DFT results

compound & case & theory & remark & result \\
\hline
SiBr$_{3}$CH$_{3}$_ads → SiBr$_{2}$CH$_{3}$_ads + Br_ads on silicon-terminated Mo$_{3}$Si(110) & - & optB88-vdW//rev-vdW-DF2 & the same calculation in rev-vdW-DF2 missed its lab check; an adsorbed state has a lower form, perhaps behind a barrier; DFT didn't follow the whole path & E$_{TS}$ − E$_{IS}$, with the adsorbed reactant as initial state 0.20 eV \\
the reaction CH3C(CH2)NC(CH3)NC(CH2)CH3* → CH3C(CH2)NC(CH3)NC(CH2)CH2* + H* on Ni-terminated δ-Ni2Si(100) (axes b < a < c) & - & RPBE//rev-vdW-DF2 & - & E$_{TS}$ − E$_{IS}$, with the adsorbed reactant as initial state 0.95 eV \\
the reaction SiH2OCH(CH2N(CH3)2)(CH3)* → SiHOCH(CH2N(CH3)2)(CH3)* + H* on Ni/Si-terminated NiSi(010) (axes b < a < c) & - & rev-vdW-DF2 & this method missed its lab check; further bonds break past the saddle & E$_{TS}$ − E$_{IS}$, with the adsorbed reactant as initial state 0.31 eV \\
the reaction H2* → 2 H* on Si-terminated C54-TiSi2(111) precovered with 8.8 Si per nm² & 1.36 nm² cell & RPBE//rev-vdW-DF2 & DFT didn't follow the whole path & E$_{TS}$ − E$_{IS}$, with the adsorbed reactant as initial state 1.00 eV; activation energy of the reverse reaction from the separately adsorbed products 1.27 eV; energy of the activated complex relative to the reactant in the gas phase 1.02 eV \\
C$_{2}$H$_{6}$* → 2 CH$_{3}$* on Si-terminated NiSi$_{2}$(111) & - & rev-vdW-DF2 & this method missed its lab check & E$_{TS}$ − E$_{IS}$, with the adsorbed reactant as initial state 2.18 eV; energy of the activated complex relative to the reactant in the gas phase 1.98 eV \\
the reaction Ru(CH2CHCHCH2)(CO)* → Ru(CO)* + CH2CHCHCH2* on Ru(0001) & - & rev-vdW-DF2 & this method missed its lab check & E$_{TS}$ − E$_{IS}$, with the adsorbed reactant as initial state 0.59 eV \\
the reaction CuO(cod)* → Cu(cod)* + O* on Cu(111) & cod: 1,5-cyclooctadiene & rev-vdW-DF2 & this method missed its lab check; the saddle has no imaginary mode on a rigid slab; the top lies below the separated reactants or products & E$_{TS}$ − E$_{IS}$, with the adsorbed reactant as initial state 0.06 eV \\
reaction CH4* → CH3* + H* on Al-terminated RuAl(100) precovered with 5.6 CH3 per nm² & in-plane cell area 1.07 nm² & optB88-vdW//rev-vdW-DF2 & the same calculation in rev-vdW-DF2 missed its lab check on clean surfaces' barriers & E$_{TS}$ − E$_{IS}$, with the adsorbed reactant as initial state 1.57 eV; energy of the activated complex relative to the reactant in the gas phase 1.36 eV; ΔΔE_TS (covered − clean, each vs. gas phase) -0.05 eV \\
reaction Ni(cyclo[C(CHCH3)CHCHCHCH])* → Ni* + cyclo[C(CHCH3)CHCHCHCH]* on Al/Ni-terminated NiAl(110) precovered with 2.1 I per nm² & in-plane cell area 0.94 nm² & r2SCAN+rVV10//rev-vdW-DF2 & the same calculation in rev-vdW-DF2 missed its lab check on clean surfaces' barriers; only an estimate, as no saddle converged & E$_{TS}$ − E$_{IS}$, with the adsorbed reactant as initial state 1.70 eV; activation energy of the reverse reaction from the separately adsorbed products 1.02 eV; ΔΔE_TS (covered − clean, each vs. gas phase) 0.20 eV \\
RhF$_{2}$(ads) → RhF(ads) + F(ads) on RhAl(110) with mixed Al/Rh termination & - & optB88-vdW//rev-vdW-DF2 & the same calculation in rev-vdW-DF2 missed its lab check; further bonds break past the saddle & E$_{TS}$ − E$_{IS}$, with the adsorbed reactant as initial state 0.39 eV \\
reaction Mo((CH3)3CN)2(N(CH3)2)2* → Mo(CH3C(CH2)(CH3)N)((CH3)3CN)(N(CH3)2)2* + H* on Mo(110) precovered with 3.4 C2H5 per nm² & in-plane cell area 1.75 nm² & optB88-vdW//rev-vdW-DF2 & the same calculation in rev-vdW-DF2 missed its lab check on clean surfaces' barriers; the layer rearranges into a higher form than its reference, and a lower one may exist & E$_{TS}$ − E$_{IS}$, with the adsorbed reactant as initial state 0.85 eV; energy of the activated complex relative to the reactant in the gas phase -1.73 eV; ΔΔE_TS (covered − clean, each vs. gas phase) 2.09 eV \\
H transfer from adsorbed CHNH to the Mo/Si-terminated tetragonal MoSi$_{2}$(110) surface to give HCN* and H* & - & r2SCAN+rVV10//rev-vdW-DF2 & the same calculation in rev-vdW-DF2 missed its lab check & E$_{TS}$ − E$_{IS}$, with the adsorbed reactant as initial state 1.43 eV \\
SiCl$_{2}$OCH$_{3}$_ads → SiClOCH$_{3}$_ads + Cl_ads on silicon-terminated TaSi$_{2}$(10$\bar{1}$2) & - & optB88-vdW//rev-vdW-DF2 & the same calculation in rev-vdW-DF2 missed its lab check; the surface itself rearranges & E$_{TS}$ − E$_{IS}$, with the adsorbed reactant as initial state 0.41 eV \\
CCH$_{2}$CH$_{2}$CCCH$_{2}$CHC* → CCH$_{2}$CH$_{2}$C* + CCH$_{2}$CHC* on Ir(211) & - & optB88-vdW//rev-vdW-DF2 & the same calculation in rev-vdW-DF2 missed its lab check & E$_{TS}$ − E$_{IS}$, with the adsorbed reactant as initial state 1.46 eV \\
the reaction SiICH2CHCH2* → SiCH2CHCH2* + I* on Co/Si-terminated CoSi(100) & - & r2SCAN+rVV10//rev-vdW-DF2 & the same calculation in rev-vdW-DF2 missed its lab check; the slab's lower magnetic state isn't used & E$_{TS}$ − E$_{IS}$, with the adsorbed reactant as initial state 0.37 eV \\
Al(CH$_{3}$)$_{2}$Cl* dissociation to Al(CH$_{3}$)$_{2}$* + Cl* on the (110) face of the γ phase of TiAl, Al-terminated & - & r2SCAN+rVV10//rev-vdW-DF2 & the same calculation in rev-vdW-DF2 missed its lab check; the slab's lower magnetic state isn't used; the top lies below the separated reactants or products & E$_{TS}$ − E$_{IS}$, with the adsorbed reactant as initial state 0.25 eV; energy of the activated complex relative to the reactant in the gas phase -1.24 eV \\
AlHI$_{2}$(ads) → AlI$_{2}$(ads) + H(ads) on Al$_{3}$Sc(111) with mixed Al/Sc termination & - & r2SCAN+rVV10//rev-vdW-DF2 & the same calculation in rev-vdW-DF2 missed its lab check & E$_{TS}$ − E$_{IS}$, with the adsorbed reactant as initial state 0.26 eV; energy of the activated complex relative to the reactant in the gas phase -2.03 eV \\
the reaction Ti(N(CH3)2)* → Ti(CH3NCH2)* + H* on Si-terminated TiSi(210) (axes b < c < a) & - & optB88-vdW//rev-vdW-DF2 & the same calculation in rev-vdW-DF2 missed its lab check; the barrier may be too low, as DFT didn't follow the whole path & E$_{TS}$ − E$_{IS}$, with the adsorbed reactant as initial state 0.84 eV \\
surface reaction HCO(a) → CO(a) + H(a) on Rh(111) at a pre-existing CO coverage of 6.0 nm⁻² & in-plane cell area 1.01 nm² & optB88-vdW//rev-vdW-DF2 & the same calculation in rev-vdW-DF2 missed its lab check on clean surfaces' barriers & E$_{TS}$ − E$_{IS}$, with the adsorbed reactant as initial state 0.52 eV; activation energy of the reverse reaction from the separately adsorbed products 1.35 eV; ΔΔE_TS (covered − clean, each vs. gas phase) 0.10 eV \\
the reaction Ta(NH3)Cl4* → Ta(NH2)Cl4* + H* on N-terminated ε-TaN(10-11) & - & optB88-vdW//rev-vdW-DF2 & the same calculation in rev-vdW-DF2 missed its lab check & E$_{TS}$ − E$_{IS}$, with the adsorbed reactant as initial state 1.14 eV \\
the reaction Al(dmap)(CH3)* → Al(dmap)* + CH3* on Al-terminated θ-CuAl2(001) & dmap: 1-dimethylamino-2-propoxide & rev-vdW-DF2 & this method missed its lab check & E$_{TS}$ − E$_{IS}$, with the adsorbed reactant as initial state 0.51 eV \\
scission of surface-bound CHNC(CH$_{3}$)NC into surface-bound CH$_{3}$C(N)NC and CH on the Al/Co termination of CoAl(110) & - & rev-vdW-DF2 & this method missed its lab check & E$_{TS}$ − E$_{IS}$, with the adsorbed reactant as initial state 0.96 eV \\
dissociation of adsorbed WO$_{2}$F into adsorbed WOF and O on W(110) & - & rev-vdW-DF2 & this method missed its lab check & E$_{TS}$ − E$_{IS}$, with the adsorbed reactant as initial state 0.09 eV \\
dissociation of adsorbed CHNH into adsorbed CH and NH on the Si-terminated Mo$_{5}$Si$_{3}$(110) surface & - & optB88-vdW//rev-vdW-DF2 & the same calculation in rev-vdW-DF2 missed its lab check & E$_{TS}$ − E$_{IS}$, with the adsorbed reactant as initial state 1.04 eV \\